DFT results

When tetragonal Ga2PoSe2 (No. 109) is calculated with r2SCAN shifted to the HSE06 gap+SOC, the calculated onset above band gap is 0.15 eV, the onset of direct absorption at 10 per μm is 2.41 eV, the direct absorption at 589 nm is 3.0 per μm and the efficiency of an ideal solar cell 0.5 μm thick by direct absorption is 24.0 %. We ran r2SCAN+rVV10 shifted to the HSE06 gap on tetragonal Tl2CuBr4 (No. 123) and found that its calculated onset above band gap is 0.14 eV, its onset of direct absorption at 10 per μm is 1.88 eV and its efficiency of an ideal solar cell 0.5 μm thick by direct absorption is 22.8 %.